Simulation summary

PET-OMat-S (machine-learned potential) run on Ga3AlN3P (Cm) finished: atomic volume = 13.5 Å3/atom
r²SCAN run on hexagonal-diamond germanium (11-20) surface, 4.0 Å thick hydrogen-passivated film finished: VBM depth below vacuum = 5.59 eV
HSE06 run on hexagonal Mo3KS3 (0001) surface (P63/m, no. 176), 8.8 Å thick film finished: VBM depth below vacuum = 4.38 eV
r²SCAN run on epsilon-tantalum nitride (10-10) surface (P-62m, no. 189), 6.0 Å thick film finished: work function φ = 3.53 eV [measured: TaN (phase not stated): work function = 4.3 eV (film, approximate, gate metal)]
PBE run on β-MgAgSb (100) surface, 11.1 Å thick film finished: work function φ = 4.01 eV
PBEsol run on trigonal Ca2BaF6 (P-3m1, no. 164) (remark: doubtful) finished: directionally averaged hole effective mass (harmonic mean) = 3.300 m0
PBE run on rhombohedral HfPdO3 (11-20) surface (R-3, no. 148), 11.0 Å thick film (remark: doubtful: the cells may differ in a second way, such as a distortion that only some of them made, so their differences needn't come from the stated change) finished: computed direct gap Eg,dir = 0.560 eV
PBEsol run on orthorhombic SnSiO4 (Cmmm, no. 65), neutral V_O center (next to 1 Si and 2 Sn), biaxially strained by +1% in the (001) plane (tetragonal {001}), cell of 24 atoms, relative to the elemental phases finished: ΔEf = 3.75 eV